First-principles data

Ag₂SiP₂ (I-42d, no. 122) was studied in HSE, where its ΔH_f equals -0.14 eV per atom.
MgIn₂GeN₄ (Pc, no. 7) was studied in r²SCAN, where its hydrogenic donor ionization energy E_D equals 20.5 meV, its donor Bohr radius equals 33.2 Å and its effective static dielectric constant seen by a point charge equals 10.6.
HoFe₂Si₂ (I4/mmm, no. 139) was studied in r²SCAN, where its average energy of a set of vacancies equals 2.28 eV.
NbBe₁₆Sn₇Ge₈As₃₂ (P-4, no. 81) was studied in r²SCAN (remark: the magnetic order is undecided), where its largest site-resolved magnetic moment equals 0.57 μB, its saturation magnetic polarisation J_s equals 0.01 T and its energy advantage of parallel spin alignment over the best alternative arrangement equals 0.0 meV per magnetic atom.